vdW-DF2 gives atomic Br adsorbed on clean Rh(111) (coverage of 1.01 nm⁻²) a shortest adsorbate–surface Br–Rh distance of 2.67 Å.